DFT results

Compound	System	Method	Remark	Result
interstitial oxygen close to the interface of SiO2 with the (001) face of silicon (model 2)	in a-SiO2, 5.7 Å from interface 2, nearest neighbours 1 O + 1 Si (q = 0) and 2 Si (q = -2)	HSE06	one site in one model; a metastable level; this method missed its lab check	transition level above valence band of Si (0/-1) 0.99 eV; transition level below conduction band of Si (0/-1) 0.14 eV; transition level above valence band of amorphous SiO2 (0/-1) 4.72 eV; transition level below conduction band of amorphous SiO2 (0/-1) 2.76 eV; transition level above valence band of Si (-1/-2) 0.39 eV; transition level below conduction band of Si (-1/-2) 0.74 eV
O vacancy near the interface of HfO2/SiO2 on Si(001) (model 2)	a-SiO2, 2.6 Å from interface 1 = upper Si(001) surface in contact with SiO2	TASK	one site in one model; one charge is only metastable; the same calculation in HSE06 missed its lab check	transition level above valence band of Si (+2/+1) -0.79 eV; transition level above valence band of Si (+2/0) -1.10 eV; transition level above valence band of Si (+1/0) -1.41 eV